The reaction OH(surface) + HCl(g) → Cl(surface) + H2O(g) on Ge(100)-(2×1), with one OH and one H on each dimer, and every OH on the same side of the row, after replacing 0.8 OH per nm² by Cl (1.28 nm² cell) was studied in HSE06//r2SCAN+rVV10 (remark: r2SCAN+rVV10 missed its lab check on metals), where its coverage-averaged reaction energy, 0 → this coverage equals -0.61 eV.

The reaction HF(g) → F(surface) + 1/2 H2(g) on Si(111) terminated with 1 ML F (one per top Si atom) and carrying an extra 10.4 F/nm² (1.15 nm² cell) was studied in RPBE//r2SCAN+rVV10 (remark: r2SCAN+rVV10 missed its lab check on metals; a rebuilt layer, which a real surface needn't reach), where its coverage-averaged reaction energy, 0 → this coverage equals -0.88 eV.